Calculated properties

Compound  Symmetry  System  Theory  Remark  Result
ZrAu2Al  P63/mmc  (10-10) surface, 7.6 Å film  r2SCAN  -  calculated band gap 0.00 eV
tetragonal Ca$_2$RhNiGe$_2$  P$\bar{4}$m2, no. 115  substitutional Fe on the Rh site, 1/4 substitution  SevenNet-0 (machine-learned potential)  -  substitution energy 1.26 eV
CoPd2  C2/m  -  MEAM (force field)  -  V/N 13.6 Å^3/atom
BaSrPd2Pb6  Amm2  -  HSE06  -  DOS near E$_F$ (about ±0.4 eV) 0.338 states/eV per atom; ΔH$_{mix}$ relative to SrPdPb$_3$ (I4mm) and BaPdPb$_3$ (I4mm) 0.421 meV/atom
RuRh2Pt6  C2/m  -  PBEsol  -  DOS near E$_F$ (about ±0.4 eV) 1.461 states/eV per atom
Hg2Zn3Se4Te  R3m  (010) surface, 8.4 Å film  HSE06  -  calculated band gap 1.81 eV
CaInAlS4  Cmcm  neutral In-on-Al antisite, 28-atom cell, from the pure elements  HSE06  doubtful: it includes the strain energy of another functional's geometry  formation energy 1.50 eV
hexagonal MgLaCu$_2$(10$\bar{1}$0)  P6$_3$/mmc, no. 194  thickness t = 4.0 Å  SevenNet-0 (machine-learned potential)  -  specific surface energy 1.11 J m⁻²
high-temperature tetragonal niobium oxyphosphate  -  substitutional Sn on the Nb site, 1/4 substitution  PBEsol  -  net magnetic moment of the simulation cell (spin only) 0.927 μB; maximum atom-resolved spin moment 0.309 μB
CsLiSeO4  F-43m  -  TM  doubtful: it includes the strain energy of another functional's geometry  heat of formation -1.49 eV/atom
bcc tungsten  -  substitutional Li, 1/32 substitution  PBEsol  -  substitution energy 1.47 eV
tetragonal Y$_3$Ag$_2$Ga  P4/mmm, no. 123  -  r2SCAN+rVV10  -  V/N 23.1 Å^3/atom
In2PAs  Cm  Fe substituting for In (site 1 of 8), 1 in 16  HSE12s  -  calculated energy gap between occupied and unoccupied states 0.000 eV; net magnetic moment of the simulation cell (spin only) 3 μB; maximum atom-resolved spin moment 3.500 μB
rhombohedral scandium(III) selenide  R$\bar{3}$m, no. 166  2D form, 1L  r2SCAN+D3(BJ)  -  cleaving energy 0.33 J m⁻²
trigonal TiMo$_3$Se$_2$Te$_6$  P3m1, no. 156  neutral vacant Se site (next to 3 Ti), supercell size: 36 atoms, reference: pure elements  PET-OMat-S (machine-learned potential)  doubtful: it includes the strain energy of another functional's geometry  formation energy 0.89 eV
rhombohedral VRu$_3$Te$_6$  R$\bar{3}$, no. 148  -  BEEF-vdW  doubtful: the cell and its end members may not have kept one structure  ΔH$_{mix}$ relative to Ru$_2$Te$_3$ (R$\bar{3}$) and V$_2$Te$_3$ (R$\bar{3}$) -44.52 meV/atom
FeGa3  P42/mnm  Au substituting for Ga (2-fold site), 8.33% Au  r2SCAN  doubtful  net magnetic moment of the simulation cell (spin only) 1.998 μB; maximum atom-resolved spin moment 1.693 μB
cubic BaBi$_3$(111)  Pm$\bar{3}$m, no. 221  thickness t = 11.7 Å  HSE06  -  DOS near E$_F$ (about ±0.2 eV) 0.496 states/eV per atom
triclinic ordered Ge$_{3.5}$Si$_{3.5}$C  P1, no. 1  substitutional B on the C site (next to 4 Si), 1/4 substitution  HSE06  -  calculated energy gap between occupied and unoccupied states 0.000 eV
ThSb  Pm-3m  (110) surface, 13.5 Å film  r2SCAN+SOC  -  vacuum work function 3.52 eV
Ga5Al2As4Sb3  P1  neutral Sb-on-Ga antisite (site 5 of 5), 42-atom cell, from the pure elements  HSE06  doubtful: it includes the strain energy of another functional's geometry  formation energy 2.27 eV
orthorhombic Ru$_3$PtAl$_4$  Pmmm, no. 47  substitutional Ge on the Al site (next to 6 Al, 2 Pt and 6 Ru), 1/16 substitution  optB88-vdW  doubtful: it includes the strain energy of another functional's geometry  substitution energy 1.20 eV
monoclinic Rh$_2$Cu$_5$(100)  C2/c, no. 15  thickness t = 11.4 Å  HSE06  -  DOS near E$_F$ (about ±0.2 eV) 0.426 states/eV per atom
rhombohedral Mg$_3$Au$_2$Ag$_2$(0001)  R$\bar{3}$m, no. 166  thickness t = 13.4 Å  r2SCAN+SOC  -  calculated band gap 0.00 eV